Simulation summary

## I-transfer step from adsorbed BI₃ to the Mo(111) surface, BI₃* → BI₂* + I*
rev-vdW-DF2 results
remark: this method missed its lab check; no saddle was found on the path; a reactant or product has no intact minimum; further bonds break past the saddle
maximum energy along the proposed reaction path, relative to the adsorbed reactant: 0.02 eV
E_max of the proposed path vs. gas-phase reactant: -2.41 eV

## reaction RuO(OH)(g) + e⁻ → Ru(OH)(g) + O⁻(g)
ωB97M-V//ωB97X-D3(BJ) results
remark: not checked against measurements; unsure, as CCSD(T) disagrees; a ground state's spin is unsure
E_th (thermochemical, 0 K): 3.61 eV

## third transition state in the aqueous cleavage of the Si-Si bond of Si(SiH3)(PH2)(OH)-SiH3 (a cluster model of silicon with phosphorus) by OH⁻, 3 further explicit waters, etchant at 1 mol/L, associative path; at this point: H transfer
ωB97M-V/SMD//B3LYP-D4 results
intrinsic atomic orbital (IAO) charge on the Si center: 1.20 e
IAO atomic charge on the departing Si atom: -0.04 e

## clean (100)-oriented TiN surface, surface Ti atom (bonded to 5 N, and to O of the adsorbate; level with the adsorbate-free surface's top heavy atom; one of 2 alike) beside reacted tBuCOOH (split into C5H9O2 (on Ti) and H (on Ti)), coverage 0.86 × 10¹⁴ cm⁻²
r2SCAN+rVV10 results
remark: other products may be lower
smallest bond length d(Ti–N): 2.12 Å
longest Ti-N bond distance: 2.13 Å
d(Ti–O_ads): 2.06 Å

## wurtzite-type Ga₀.₇₅Sc₀.₂₅N with aluminum substituted on 50% of the cation sites, unstressed, disorder represented by a single Al₂₄Sc₁₂Ga₁₂N₄₈ quasirandom cell
LDA results
remark: not checked against measurements
square of the thickness-mode electromechanical coupling factor k_t: 14.5 %

## the gas-phase dissociative ionization e⁻ + BMe2(O2CH) → BMe2 + O2CH⁺ (rearranged) + 2 e⁻
r2SCAN-D4//ωB97X-D3(BJ) results
remark: not checked against measurements
E_th (thermochemical, 0 K): 13.05 eV

## dimolybdenum nitride in I4₁/amd, no. 141, Au diffusion via vacancies, Mo-substitutional, in a pair with V_Mo, rich limits at Δμ_i = 0 or zero vacancy formation energy, whichever is reached first, without other compounds
PBEsol on r2SCAN geometries results
remark: the same calculation in r2SCAN missed its lab check; the host's order may not be its lowest; the perfect host can distort, which makes this less sure; may not be converged with the cell's size; diffusion in real samples may be far faster
activation energy of diffusion with equilibrium vacancies, Mo-rich: 2.84 eV
activation energy of diffusion with equilibrium vacancies, N-rich: 2.55 eV

## reaction AlH3(N(CH3)3)* → AlH3* + N(CH3)3* on Al-terminated θ-CuAl2(001) precovered with 1.1 dmap per nm², 1.83 nm² cell, dmap: 1-dimethylamino-2-propoxide
harmonic transition-state theory on optB88-vdW//rev-vdW-DF2 results
remark: the same calculation in rev-vdW-DF2 missed its lab check on clean surfaces' barriers; the surface itself rearranges; no saddle was found on the path; may be too fast, as any rise to the separated fragments isn't counted
log10 of the forward rate constant in s⁻¹ at 200 °C: 9.1
log10 of the forward rate constant in s⁻¹ at 300 °C: 10.1
log10 of the forward rate constant in s⁻¹ at 400 °C: 10.9
log10(s_r) at 300 °C, with s_r the reactive sticking coefficient without blocking by the layer: 0.0